## glassy Ga$_{2}$O$_{3}$, O atom (bonded to 3 Ga; 2.32 Å from the defect) at an O vacancy (charge +2; the missing O was bonded to 4 Ga; nearest metals Ga at 2.0 Å, Ga at 2.1 Å, Ga at 2.5 Å, Ga at 2.7 Å and Ga at 3.1 Å)
HSE06 on r2SCAN geometries results
remark: such values missed their lab check; a learned potential made the glass
NQCC C_Q for ¹⁷O: 3.71 MHz

## amorphous In-Ga-Zn-O (In:Ga:Zn = 5:1:6), O atom (bonded to 2 In and 2 Zn at 1.95 to 2.31 Å), defect-free, melt-quenched sample 6
r2SCAN results
remark: such values missed their lab check; a learned potential made the glass
NQCC C_Q for ¹⁷O: -2.93 MHz
electric-field-gradient (EFG) asymmetry η: 0.82

## Ga-Zn-O in the amorphous phase (Ga:Zn at. ratio 1:5), O atom (bonded to 1 Ga and 3 Zn; 2.84 Å from the defect) at interstitial H (charge -1; as a hydroxyl; nearest metals Zn at 2.3 Å, Zn at 2.4 Å, Zn at 2.5 Å, Ga at 2.5 Å and Zn at 2.7 Å)
LAK on r2SCAN geometries results
remark: such values missed their lab check; a learned potential made the glass; metals trap two of the electrons, and in HSE06 such forms are almost never as stable as charge +1; includes a lasting rearrangement of the glass
NQCC C_Q for ¹⁷O: -2.57 MHz

## amorphous In-Ga-Zn-O (In:Ga:Zn = 1:4:1), O atom (bonded to 2 In, 1 Ga and 1 Zn; 3.59 Å from the defect) at interstitial H (charge -1; as a hydroxyl; nearest metals Zn at 2.4 Å, Ga at 2.5 Å, In at 2.6 Å, Zn at 2.7 Å and Zn at 2.7 Å)
LAK on r2SCAN geometries results
remark: such values missed their lab check; a learned potential made the glass; it may ionize in a larger cell; metals trap two of the electrons, and in HSE06 such forms are almost never as stable as charge +1
NQCC C_Q for ¹⁷O: 2.56 MHz

## amorphous In-Ga-Zn-O (In:Ga:Zn = 2:3:1), O atom (bonded to 2 Ga and 1 Zn; 2.01 Å from the defect) at interstitial H (charge +1; as a hydroxyl; nearest metals Zn at 2.3 Å, Ga at 2.6 Å, In at 2.6 Å, In at 2.7 Å and Ga at 2.9 Å)
r2SCAN results
remark: such values missed their lab check; a learned potential made the glass
NQCC C_Q for ¹⁷O: -4.69 MHz
electric-field-gradient (EFG) asymmetry η: 0.89

## amorphous In-Ga-Zn oxide (In:Ga:Zn = 5:1:3), O atom (bonded to 3 In and 1 Zn; 3.32 Å from the defect) at an O vacancy (charge 0; the missing O was bonded to 2 In and 2 Zn; nearest metals Zn at 1.5 Å, In at 1.9 Å, In at 2.0 Å, Zn at 2.9 Å and Zn at 3.5 Å)
r2SCAN results
remark: such values missed their lab check; a learned potential made the glass; the structure isn't a minimum in HSE06
NQCC C_Q for ¹⁷O: -1.37 MHz
electric-field-gradient (EFG) asymmetry η: 0.27

## amorphous In-Ga-Zn-O (In:Ga:Zn = 10:1:1), O atom (of a hydroxyl; neighbours In at 2.25 Å (which has 6 O), In at 2.27 Å (6 O), In at 2.28 Å (6 O); H at 0.983 Å; 0.98 Å from the defect) at interstitial H (charge +1; as a hydroxyl; nearest metals In at 2.8 Å, In at 2.9 Å, In at 2.9 Å, In at 3.0 Å and In at 3.0 Å)
r2SCAN results
remark: such values missed their lab check; a learned potential made the glass; includes a lasting rearrangement of the glass
NQCC C_Q for ¹⁷O: -5.28 MHz
electric-field-gradient (EFG) asymmetry η: 0.14

## Ga-Zn-O in the amorphous phase (Ga:Zn at. ratio 1:2), O atom (bonded to 2 Ga and 1 Zn; to 3 Ga without the defect; 1.59 Å from the defect) at an O vacancy (charge +2; the missing O was bonded to 1 Ga and 2 Zn; nearest metals Zn at 2.0 Å, Ga at 2.0 Å, Zn at 2.2 Å, Ga at 3.2 Å and Zn at 3.2 Å)
LAK on r2SCAN geometries results
remark: such values missed their lab check; a learned potential made the glass; includes a lasting rearrangement of the glass
NQCC C_Q for ¹⁷O: 5.55 MHz